Calculated properties

According to r²SCAN on r²SCAN+rVV10 geometries, an O atom (bonded to H and C; donating 2 H bonds to O) of intact adsorbed acetylacetone (enol) on Ru(0001), with a quarter layer of O in hcp hollows (2×2) (coverage 0.99 per nm²) has a ground-state q_Bader(O) of -1.21 e, a Bader charge on core-ionised O, counting the hole's positive charge of -0.82 e and a Bader electrons gained by the adsorbate upon core-hole creation (overestimates the charge transfer) of 0.69.
At the r²SCAN on r²SCAN+rVV10 geometries level, an O atom (in ClMoO2; bonded to Mo, and to Ti of the surface) of the adsorbed product of the step MoO2Cl2 → MoO2Cl* + Cl* on bare TiO2 rutile (110) surface (coverage 0.87 per nm²) (remark: the product may have lower forms) shows a ground-state q_Bader(O) of -0.95 e, a Bader charge on core-ionised O, counting the hole's positive charge of -0.65 e and a Bader electrons gained by the adsorbate upon core-hole creation (overestimates the charge transfer) of 0.45.